Computed values

GGA-PBEsol gives trigonal In3GaAl2P6 in P3m1, #156 a hole effective mass (harmonic mean over directions) of 0.287 m0, a G_VRH of 37.64 GPa, an aggregate Young's modulus Y (VRH) of 96.73 GPa, an elastic stiffness constant C11 of 128.2 GPa and an elastic stiffness constant C12 of 52.33 GPa.